Q: What does HISS + transition-state theory with a kT/h prefactor give for near-interface oxygen vacancy in a-HfO$_{2}$/a-InGaZnO$_{4}$ (0.5 Å into the amorphous InGaZnO4 from interface 2, total charge 0, reaction: the O vacancy + H2 → 2 H on its cations) (remark: one path at one site in one model; the H2 is bound to the site; not checked against measurements)?
A: The log10 of the zero-point-corrected reverse rate per second (at 125 °C) is 1.1 and the log10 of the zero-point-corrected reverse rate per second (at 400 °C) is 6.1.

Q: What does r²SCAN with half a core hole give for an O atom (neighbours Zn at 1.96 Å (which has 4 O), In at 2.08 Å (4 O), In at 2.13 Å (5 O), In at 2.46 Å (5 O); 2.51 Å from the defect) at an O vacancy (charge +2; the missing O was bonded to 1 In, 1 Ga and 1 Zn; nearest metals Ga at 2.0 Å, Zn at 2.1 Å, In at 2.3 Å, Ga at 2.6 Å and Ga at 3.3 Å) in InGaZnO$_{4}$ (amorphous, low density, 5.53 g/cm³) (spectrum broadened by 1 eV, photon energies calibrated using the experimental ZnO peak) (remark: such values missed their lab check; a learned potential made the glass; includes a lasting rearrangement of the glass)?
A: The onset of the O K-edge absorption (where the cross-section reaches 0.25 Mb) is 531.23 eV, the centroid of the O K-edge absorption (over 528 to 548 eV) is 538.24 eV, the peak energy of the O K-edge absorption (1st of 3 peaks) is 535.7 eV, the peak energy of the O K-edge absorption (2nd of 3 peaks) is 537.6 eV and the peak energy of the O K-edge absorption (3rd of 3 peaks) is 541.8 eV.

Task: estimate the ωB97M-V/SMD//B3LYP-D4 result for the fourth transition state in the aqueous cleavage of the Si-O bond of SiF3-OSi(NH2)3 (a cluster model of silicon oxynitride) by HF (3 further explicit waters, etchant at 1 mol/L, associative path; at this point: H transfer).
Answer: Si-O Wiberg bond order (bond to the leaving group) 0.40, intrinsic atomic orbital charge on the central Si 1.96 e and intrinsic atomic orbital charge on the leaving O -0.93 e

Q: What does LAK ΔSCF on r²SCAN geometries give for a Ga atom (neighbours O at 1.84, 1.86, 1.87 and 1.89 Å; nearest metal Ga at 3.02 Å; 3.1 Å from the defect) at interstitial H (charge +1; as a hydroxyl; nearest metals In at 2.7 Å, Ga at 2.7 Å, In at 2.7 Å, Ga at 2.8 Å and In at 2.9 Å) in amorphous ternary oxide containing indium and gallium in a mole ratio of 1 to 1 (remark: not checked against measurements; a learned potential made the glass; includes a lasting rearrangement of the glass; without the cell's charged background, about 0.2 eV higher per unit of positive charge)?
A: The core-level Ga 2p binding-energy shift (relative to its element's mean in the defect-free film) is 0.37 eV.

Task: estimate the transition-state theory on HSE06-D3(BJ)//r²SCAN+rVV10 result for the reaction SiPh(OMe)3 → SiPh(OMe)2* + OMe* (SiPh(OMe)3 = trimethoxy(phenyl)silane) on a-HfO$_{2}$ with an OH site density of 6.7 sites/nm² (1.19 nm² supercell, gas pressure 10 Pa) (remark: r2SCAN+rVV10 missed its lab check on sticking probabilities; a lower path may exist; a proton moves first, over the path's highest saddle; includes a surface proton's move; one patch of a glass that a learned potential made; other bonds change too).
Answer: log10 of the rate constant of the reaction from the adsorbed state in s⁻¹ (250 °C) 12.3

Q: What does PBE0-D3(BJ)//ωB97X-D3(BJ) give for the gas-phase dissociative ionization e⁻ + SnH3(NHMe) → SnH3⁺ + NHMe + 2 e⁻ (remark: not checked against measurements)?
A: The thermochemical threshold energy at 0 K is 10.30 eV.

Task: estimate the LAK result for the La-for-Ru substitution in a metal-insulator-metal structure (Ru(0001) electrodes, amorphous SiO$_{2}$, 1.1 excess O per nm²) (distance to the outermost electrode plane 1.2 Å, interface 1, neighbours: 1 O, 9 Ru, sheet density 10.5×10¹³ cm⁻²) (remark: one site in one model; the defect moves or rebonds away from this site; not checked against measurements).
Answer: formation energy at the electrode's Fermi level (against double hcp La and hcp Ru) -2.19 eV

Task: estimate the r²SCAN+rVV10 result for tBuNH2 adsorbed on Si(100)-(2×1), with one OH and one H on each dimer, and every OH on the same side of the row (not dissociated, surface concentration 0.85E14 cm-2).
Answer: deformation energy of the surface 0.23 eV, deformation energy of the adsorbate 0.01 eV, interaction energy of the deformed adsorbate and surface -1.17 eV and nonlocal dispersion term of the adsorption energy -0.26 eV